Calculated properties

Calculations on P2S3SiY6 (space group C2/m, monoclinic) with r²SCAN yield a unscreened plasma energy of free electrons of 4.33 eV, a least unscreened plasma energy over polarisations of 4.18 eV, a lowest plasmon of 16.91 eV, a sunlight absorbed by an opaque piece of 61 %, a daylight through a 10 nm film of 57 % and a width of hyperbolic range of 0.00 eV.